DFT results

formula, system, theory, remark, result
Ir(acac)(CO)₂* → Ir(CO)₂* + acac* step on Ir(111) with 5.0 C₂H₅ per 100 Å² preadsorbed, "1.61 nm² cell, acac: acetylacetonate", harmonic transition-state theory on RPBE//rev-vdW-DF2, "DFT didn't follow the whole path; may be too fast, as any rise to the separated fragments isn't counted; the reactant is unbound in this method, so this means little", decadic logarithm of the forward rate coefficient in s⁻¹ at 200 °C -31.9; decadic logarithm of the forward rate coefficient in s⁻¹ at 300 °C -24.2; decadic logarithm of the forward rate coefficient in s⁻¹ at 400 °C -18.9
reaction Ru(C2H5)Cp(CO)2* → Ru(cyclo[CCHCHCHCH])(C2H5)(CO)2* + H* on Ru(10-15) precovered with 11.8 H per nm², periodic surface cell of 1.69 square nanometres, harmonic transition-state theory on RPBE//rev-vdW-DF2, "only an estimate, as no saddle converged; may be too fast, as any rise to the separated fragments isn't counted; the reactant is unbound in this method, so this means little", decadic logarithm of the forward rate coefficient in s⁻¹ at 200 °C 5.9; decadic logarithm of the forward rate coefficient in s⁻¹ at 300 °C 7.0; decadic logarithm of the forward rate coefficient in s⁻¹ at 400 °C 7.8
NH₃* → NH₂* + H* on Rh(111) at an hfac precoverage of 1.3 nm⁻², "1.57 nm² cell, hfac: hexafluoroacetylacetonate", harmonic transition-state theory on optB88-vdW//rev-vdW-DF2, the same calculation in rev-vdW-DF2 missed its lab check on clean surfaces' barriers, "decadic logarithm of the forward rate coefficient in s⁻¹ at 200 °C -4.3; decadic logarithm of the forward rate coefficient in s⁻¹ at 300 °C -1.3; decadic logarithm of the forward rate coefficient in s⁻¹ at 400 °C 0.9; log₁₀(k_−1/s⁻¹), reverse step, per site with θ = 1 for each reacting adsorbate, T = 300 °C 2.3"
"bond-breaking step N₂H₄* → NH₂NH* + H* on iodine-precovered molybdenum (321), 6.3 I nm⁻²", periodic surface cell of 1.11 square nanometres, harmonic transition-state theory on RPBE//rev-vdW-DF2, "the barrier may be too high, as the path starts above the reactants' lowest state", "decadic logarithm of the forward rate coefficient in s⁻¹ at 200 °C 5.7; decadic logarithm of the forward rate coefficient in s⁻¹ at 300 °C 7.0; decadic logarithm of the forward rate coefficient in s⁻¹ at 400 °C 7.8; log₁₀(k_−1/s⁻¹), reverse step, per site with θ = 1 for each reacting adsorbate, T = 300 °C 1.4"